formula & system & functional & remark & Ga 2p3/2 core ionization energy (relative to the vacuum level of the surface with no adsorbate, calibrated using one experimental peak) [eV] \\
\hline
hydroxylated (010) face of beta-Ga$_{2}$O$_{3}$ bearing 5.8 terminal and 5.8 bridging OH groups per square nanometer & surface Ga atom (bonded to 5 O, and to N of the adsorbate; 1.7 Å below the adsorbate-free surface's top heavy atom) beside the adsorbed product of the step O-H* + Ti(NMe2)4 → O-Ti(NMe2)3* + HNMe2, adsorbate coverage of 0.73 per nm² & r²SCAN ΔSCF on r²SCAN+rVV10 geometries & its lab check passed, but had no case like this; its calibration, in a metal, may not carry over; the product may have lower forms & 1122.10 \\